tetragonal CuAgAsO4 (I-4), applied [100]–[001] shear of +3% by r²SCAN => mean NN distance 1.829 Å, largest O–ligand distance in the first coordination shell 1.701 Å
tetragonal TlCs4Br5 (I4), +1% (001) biaxial strain, out-of-plane dimension fixed by r²SCAN => mean NN distance 3.460 Å, minimum first-shell coordination distance d_min of Cs 3.616 Å, largest Cs–ligand distance in the first coordination shell 3.768 Å
orthorhombic GeGa2O4 (Ama2), +2% (010) biaxial strain, out-of-plane dimension fixed by r²SCAN => mean NN distance 1.842 Å, minimum first-shell coordination distance d_min of Ga 1.780 Å, largest Ga–ligand distance in the first coordination shell 1.910 Å
Cd6Se4TeS (Cm), on the lattice of Hg6Se4TeS by r²SCAN => mean NN distance 2.650 Å, mean Cd-site bond distance (CN = 4) 2.689 Å
monoclinic Ga2InSe2 (Cm), using the InGa2Te2 cell parameters by GGA-PBEsol => mean NN distance 2.832 Å, mean Se-site bond distance (CN = 6) 2.903 Å
hexagonal Ga2S3, biaxially strained by -2% in the (0001) plane by r²SCAN (remark: doubtful: two programs disagree under PBEsol) => mean NN distance 2.241 Å, minimum first-shell coordination distance d_min of Ga 2.194 Å, largest Ga–ligand distance in the first coordination shell 2.331 Å
orthorhombic RbCN (Pmmn), using the KCN cell parameters by r²SCAN => mean NN distance 1.737 Å, mean Rb-site bond distance (CN = 8) 3.029 Å
cubic Ba3GeN (Pm-3m), using the Ba3SnN cell parameters by r²SCAN => mean NN distance 2.997 Å, mean Ge-site bond distance (CN = 12) 3.914 Å
monoclinic Ti2HfHg3N6 (C2/m) by HSE (remark: doubtful: two programs disagree under PBEsol) => mean NN distance 2.048 Å
trigonal Al2InN3 (P3m1), uniaxial ε_[0001] = +2%, ε⊥ = 0 by r²SCAN => mean NN distance 1.937 Å, minimum first-shell coordination distance d_min of N 1.875 Å, largest N–ligand distance in the first coordination shell 2.212 Å
orthorhombic Sn3CdO4 (Pmm2), using the MgSn3O4 cell parameters by r2SCAN+rVV10 => mean NN distance 2.166 Å, mean Cd-site bond distance (CN = 4) 2.261 Å
orthorhombic CoAsS (Pmn2_1), applied [010]–[001] shear of +3.6% by r²SCAN => mean NN distance 2.264 Å, minimum first-shell coordination distance d_min of S 2.220 Å, largest S–ligand distance in the first coordination shell 2.347 Å
HfPtSSe3 (P3m1), +4.5% biaxial strain in the (0001) plane, other dimensions held by HSE06+D3 => mean NN distance 2.573 Å, minimum first-shell coordination distance d_min of S 2.573 Å, largest S–ligand distance in the first coordination shell 2.573 Å
monoclinic BaThRbCsS4 (P2/m), using the CsRbThPbS4 cell parameters by HSE => mean NN distance 2.970 Å, mean Ba-site bond distance (CN = 6) 3.080 Å
rhombohedral Pb3Mg2S3Se2 (R-3m), +2% (10-10) biaxial strain, out-of-plane dimension fixed by HSE => mean NN distance 2.830 Å, minimum first-shell coordination distance d_min of S 2.705 Å, largest S–ligand distance in the first coordination shell 3.020 Å
cubic ZnTe (F-43m), applied [001]–[110] shear of +4.5% by r²SCAN => mean NN distance 2.628 Å, minimum first-shell coordination distance d_min of Te 2.628 Å, largest Te–ligand distance in the first coordination shell 2.669 Å